DFT results

| Compound | Symmetry | Functional | Bulk modulus [GPa] |
|---|---|---|---|
| LaTaO4 | No. 13 | r2SCAN | 147 |
| CaHgO2 | No. 166 | r2SCAN | 76 |
| ScNaTe2 | No. 164 | vdW-DF2 | 31 |
| ZrNiAgAl | No. 164 | EAM (force field) | 91 |